Calculated properties

zircon (ZrSiO4), sodium-for-silicon substitution, 1 in 6 by DD-RSH-CAM → calculated ε(lowest unoccupied) − ε(highest occupied) 0.000 eV, net spin magnetisation per cell 3 Bohr magnetons, max. atomic spin moment m_s 1.009 Bohr magnetons
MgV4O10 (P-1), W substituting for V (4-fold site), 1 in 8 by r2SCAN0 → calculated ε(lowest unoccupied) − ε(highest occupied) 3.210 eV, net spin magnetisation per cell 5 Bohr magnetons, max. atomic spin moment m_s 1.582 Bohr magnetons
monoclinic Pt2AgS4 (P2/m), arsenic-for-sulfur substitution (next to 2 Ag and 2 Pt), 1 in 16 by r2SCAN+rVV10 → calculated ε(lowest unoccupied) − ε(highest occupied) 0.101 eV
monoclinic RbGeFBr2 (P21/m), neutral fluorine-site vacancy, 40-atom cell by PBEsol → calculated ε(lowest unoccupied) − ε(highest occupied) 1.074 eV
monoclinic PbSnSe2 (P2/m) by HSE06 → calculated ε(lowest unoccupied) − ε(highest occupied) 0.045 eV
monoclinic AgGaSTe (Cc), germanium-for-gallium substitution, 1 in 8 by HSE06 → calculated ε(lowest unoccupied) − ε(highest occupied) 0.000 eV
WMo2VTe8 (P-6m2) by TM (remark: doubtful: the moment doesn't fit the electron count, so bands are partly filled on this k-mesh) → calculated ε(lowest unoccupied) − ε(highest occupied) 0.000 eV
InAlCl6, sulfur-for-chlorine substitution in a sheet, 1 in 24 by r2SCAN+D3(BJ)-ATM → calculated ε(lowest unoccupied) − ε(highest occupied) 1.522 eV